First-principles data

Calculations on Dy2SbSe (102) (space group Pmmn, No. 59) with r2SCAN meta-GGA yield a surface energy σ of 0.55 J/m2.

Calculations on FeNi4 (121) (space group I4/m, No. 87) with r2SCAN meta-GGA (remark: on (121), O next to Fe, H to Fe and Ni) yield a dissociation barrier of adsorbed H2O (r2SCAN) of 0.82 eV, a r2SCAN H2O(g) dissociative chemisorption barrier of 0.28 eV and a r²SCAN transition state energy for dissociative chemisorption of H2O of 0.278 eV.

Calculations on Ag2GeHgSeTe3 (space group Cm, No. 8) with r²SCAN+rVV10 yield a volume per atom of 29.9 Å³ per atom.

With r2SCAN meta-GGA, we obtain for Zr63Cu (space group Im-3m) a volume per atom of 23.0 Å³ per atom.

With the study of a defect (r²SCAN, along one configuration coordinate), we obtain for Mg at the Ga position (Mg(Ga)) in CaGa2S4 (space group P2_1/c, No. 14) a full width at half-maximum (FWHM) of the defect-related PL band at room temperature of 0.51 eV and a defect Huang-Rhys factor S of 27.2.

Calculations on Ni3SeTe (space group R3, No. 146) with r²SCAN+rVV10 yield a computed band gap Eg of 0.00 eV.

With r²SCAN+U+rVV10, we obtain for AsBiNiO5 (space group P-1, No. 2) a crystallographic density Dx of 6.85 g/cc and a decomposition energy (negative if stable) of 3 meV per atom.

Calculations on Al2CuMn (213) (space group I4/mmm, No. 139) with r2SCAN meta-GGA yield an electron work function of 4.41 eV.

Calculations on (NH3OH)2C4O4N10·H2O (space group P2_1, No. 4) with r²SCAN+rVV10 yield a crystallographic density Dx of 1.89 g/cc, a decomposition energy (negative if stable) of 552 meV per atom and an E_coh of 4.10 eV per atom.

Calculations on AgGaSe4Zn2 (space group I-42m, No. 121) with HSE06 hybrid DFT yield a computed minimum direct band gap of 1.77 eV, a computed band gap with SOC of 1.68 eV, a crystallographic density Dx of 5.37 g/cc and a decomposition energy (negative if stable) of 8 meV per atom.

With r2SCAN meta-GGA, we obtain for O6SrTeTi (space group P-31c, No. 163) a formation energy per atom of -2.46 eV per atom.

Calculations on Fe2Ga3 (11-20) (space group P-3m1, No. 164) with r2SCAN meta-GGA yield a surface energy σ of 1.35 J/m2.